Q: What does r2SCAN on HSE06 geometries give for a complex of carbon substituting for oxygen and titanium substituting for hafnium in ferroelectric orthorhombic hafnium oxide (charge +1, spin 1/2, on the O site with 3 Hf at a mean 2.10 Å, about C1 symmetry, nucleus: Ti with 6 O at 1.92 to 2.20 Å and 1 C at 1.94 Å, part of the defect, 1.94 Å from the atom with the most spin) (remark: this charge is never the stable one; the electron may be partly the host's own)?
A: The integrated spin magnetization in the atom's Voronoi volume is 0.129 electrons.

Q: What does r2SCAN on HSE06 geometries give for Ag on Si's site in 3C-SiC in F-43m (3C polytype, charge -2, spin 1/2, about C3v symmetry, nucleus: Si with 4 C at 1.87 to 1.89 Å, 4.6 Å from the atom with the most spin, mean of 3 alike)?
A: The integrated spin magnetization in the atom's Voronoi volume is 0.004 electrons.

Q: What does HSE give for a complex of substitutional gold and substitutional tellurium in diamond cubic silicon in Fd-3m (charge 0, spin 1/2, about Cs symmetry, nucleus: Si with 3 Si at 2.32 Å and 1 Au at 2.35 Å, 2.35 Å from the atom with the most spin)?
A: The integrated spin magnetization in the atom's Voronoi volume is 0.012 electrons, the s-projected spin magnetization within the atom's PAW sphere is -0.002 electrons, the spin-up minus spin-down p occupation in the atom's PAW sphere is -0.004 electrons and the d-projected spin magnetization within the atom's PAW sphere is 0.005 electrons.